Calculations on the (221) surface of A15 CoV3 (spin-restricted) with r²SCAN yield an E_surf of 3.4 J/m².

Calculations on the (101) surface of tetragonal Bi2Ga2Sn (space group I4/mmm) with r²SCAN+rVV10 (remark: perhaps lowered by a distortion) yield an E_surf of 0.5 J/m².

With r²SCAN+rVV10, we obtain for the (001) surface of orthorhombic AsInSe (space group Pnma) an E_surf of 0.2 J/m².

With r²SCAN+rVV10, we obtain for the (10-3) surface of monoclinic Se3Zr (space group P2_1/m) an E_surf of 0.3 J/m².

With r²SCAN, we obtain for the (102) surface of tetragonal Bi2O2Sr5 (space group P4/mmm) an E_surf of 0.7 J/m².

With r²SCAN+rVV10, we obtain for the (111) surface of tetragonal Ba3Sn2 (space group P4/mbm) an E_surf of 0.6 J/m².

Calculations on the (11-24) surface of NiAs-type BaO (space group P63/mmc) with r²SCAN yield an E_surf of 0.6 J/m².

With r²SCAN, we obtain for the (102) surface of orthorhombic Lu2Te3 (space group Fddd) an E_surf of 0.5 J/m².

Calculations on the (110) surface of tetragonal GeIn2Te (space group I-42d) with r²SCAN yield an E_surf of 0.5 J/m².

Calculations on the (0001) surface of PdSnF6 (space group R-3) with r²SCAN yield an E_surf of 0.6 J/m².

With r²SCAN, we obtain for the (0001) surface of hexagonal CuSb (space group P6_3/mmc) an E_surf of 0.5 J/m².

With r²SCAN+rVV10, we obtain for the (120) surface of Ag2HgSnSe4 (space group Pmn21) (remark: perhaps lowered by a distortion) an E_surf of 0.3 J/m².

With r²SCAN, we obtain for the (211) surface of tetragonal AlPb2Zr5 (space group I4/mcm) an E_surf of 1.6 J/m².

Calculations on the (0001) surface of hexagonal Hf3InN2 (space group P6_3/mmc) with r²SCAN yield an E_surf of 1.8 J/m².

With r²SCAN, we obtain for the (20-1) surface of monoclinic B3BiCd4O10 (space group Cm) an E_surf of 0.6 J/m².

Calculations on the (111) surface of orthorhombic Cu2HgSe2SiTe2 (space group Fmm2) with r²SCAN+rVV10 yield an E_surf of 0.5 J/m².

With r²SCAN+U, we obtain for the (10-17) surface of ilmenite-type MgMnO3 an E_surf of 1.4 J/m².

With r²SCAN, we obtain for the (110) surface of monoclinic GaO5SrTa (space group C2/c) an E_surf of 1.2 J/m².

With r²SCAN, we obtain for the (311) surface of cubic BAs (space group F-43m) (remark: may be polar) an E_surf of 1.9 J/m².

With r²SCAN, we obtain for the (101) surface of NbVB3 (space group Cmcm) an E_surf of 2.7 J/m².

With r²SCAN, we obtain for the (001) surface of monoclinic P2Se6TlY (space group P2_1) an E_surf of 0.1 J/m².

With r²SCAN+U, we obtain for the (100) surface of monoclinic CrGaO3 (space group C2/c) an E_surf of 1.3 J/m².

Calculations on the (0001) surface of rhombohedral NiO3Sn (space group R-3) with r²SCAN+U yield an E_surf of 1.0 J/m².

With r²SCAN, we obtain for the (100) surface of orthorhombic CaGa4O8Sr (space group Imm2) an E_surf of 1.2 J/m².

With r²SCAN, we obtain for the (01-12) surface of rhombohedral Co8NbZr3 (space group R3m) an E_surf of 2.5 J/m².

Calculations on the (311) surface of cubic CdEr4Pt (space group F-43m) with r²SCAN yield an E_surf of 1.2 J/m².

Calculations on the (11-2) surface of monoclinic C4Nb5Zr (space group C2/m) with r²SCAN yield an E_surf of 2.1 J/m².

Calculations on the (0001) surface of rhombohedral GaNi3Sc4 (space group R-3m) (spin-restricted) with r²SCAN yield an E_surf of 1.5 J/m².

Calculations on the (100) surface of Zr5O2 (space group C2/c) with r²SCAN yield an E_surf of 1.9 J/m².

With r²SCAN, we obtain for the (0001) surface of rhombohedral Bi6O8S (space group R-3) an E_surf of 0.2 J/m².

With r²SCAN+rVV10, we obtain for the (111) surface of Li2O (space group Fm-3m) an E_surf of 0.8 J/m².

With r²SCAN, we obtain for the (122) surface of triclinic Co4Fe7Ga (space group P-1) an E_surf of 2.4 J/m².